Simulation summary

We ran GGA-PBEsol on AlP/Si with a cation-terminated interface at +0% strain and found that its size of the barrier's strain is 0.658 %.